Calculated properties

[PET-MAD-S 1.6+D3(BJ) (machine-learned potential)] orthorhombic GeHfO8Sn2 (space group Immm): mean atomic volume = 11.5 Å³ per atom
[LDA] hexagonal MoSnTe4 (space group P-6m2): average DOS within approximately ±0.2 eV of the Fermi level = 0.374 states/eV per atom